Task: estimate the HSE12 result for a neutral Si vacancy (next to 3 C) in Si5C2Sn3 in Cm (30-atom cell).
Answer: electronic density of states near the Fermi level (within about 0.4 eV) 0.138 states/eV per atom

Q: What does r2SCAN give for a sulfur substitutional on bromine (S(Br)) in Br1 Cl1 H1 Na1 in Cm, monoclinic (sublattice concentration 1/9)?
A: The net spin magnetization integrated over the cell is 1 μB and the maximum local spin moment is 0.439 μB.